formula, space group, system, method, remark, work function Φ [eV]
rhombohedral Al3Ag2 (10-11) surface, R-3m, film thickness 5.1 Å, r2SCAN meta-GGA, -, 4.3
tetragonal Mn2BaC2 (100) surface, I4/mmm, film thickness 8.9 Å, r2SCAN meta-GGA, doubtful, 3.2